Computed values

hybrid DFT (HSE06) gives an Al vacancy near the heterointerface of Al0.25Ga0.75N grown pseudomorphically on GaN(0001) (6.1-Å depth in Al0.25Ga0.75N relative to interface 2, where Al0.25Ga0.75N meets the (000-1) N-face of GaN, 4 bonds to N) (remark: one site in one model; this method missed its lab check) an isotropic N-14 hyperfine coupling constant of the atom with the largest spin density, charge state 0 of 12.8 MHz.

hybrid DFT (HSE06) predicts that V_Ga near the interface of pseudomorphic Al0.5Ga0.5N on GaN(0001) (depth 6.2 Å in GaN, interface 1 = Ga-polar (0001) GaN meeting Al0.5Ga0.5N, 4 N nearest neighbours) (remark: one site in one model; this method missed its lab check) has an isotropic N-14 hyperfine coupling constant of the atom with the largest spin density, charge state -2 of 38.3 MHz.